Calculations on a surface Si atom (bonded to O, Si and Ge, and to C of the adsorbate; 1.5 Å below the adsorbate-free surface's top heavy atom) beside reacted CO (inserted into a surface Ge-Si bond) on dimerized (100) face of Si₀.₅Ge₀.₅, each dimer carrying OH on its silicon atom and H on its germanium atom, with the OH groups zigzagging from side to side along the row (coverage 0.82 × 10¹⁴ cm⁻²) with r2SCAN+rVV10 (remark: one random arrangement of the alloy; other products may be lower) yield a bond length Si-O of 1.65 Å, a bond length Si-Si of 2.35 Å, a bond length Si-Ge of 2.39 Å and a bond length Si-C (to the adsorbate) of 1.94 Å. With r2SCAN+rVV10, we obtain for a surface Si atom (bonded to O and 2 C, and to C of the adsorbate; 1.4 Å below the adsorbate-free surface's top heavy atom) beside reacted CH2 (turned into C2H5 (with CH3 from the slab, on Si)) on α-cristobalite SiO2(101) with 2.4 OSiMe3 and 2.4 OH per nm² (coverage 0.61 per nm²) (remark: one of several forms of this termination; other products may be lower) a bond length Si-O of 1.68 Å, a bond length Si-C of 1.86 Å and a bond length Si-C (to the adsorbate) of 1.89 Å.